DFT results

| formula | symmetry | case | theory | mean density of states in a window of roughly ±0.4 eV centred on EF [states/eV per atom] |
|---|---|---|---|---|
| tetragonal Si2CGe | No. 115 | neutral carbon-site vacancy (V_C), periodic cell with 32 atoms | GFN1-xTB (tight binding) | 0.271 |
| trigonal Al2Pt4P3I3 | No. 156 | - | DFT-PBEsol | 0.355 |
| rhombohedral intermetallic PtHg2GaPb2 | No. 166 | iridium atom occupying a platinum lattice site (Ir_Pt), sublattice concentration 1/4 | r2SCAN+rVV10 | 0.369 |
| orthorhombic intermetallic Pt3Au | No. 65 | silver atom occupying a platinum lattice site (Ag_Pt) (next to 2 Au and 10 Pt), dopant: Ag, 16.7% | RPBE | 0.821 |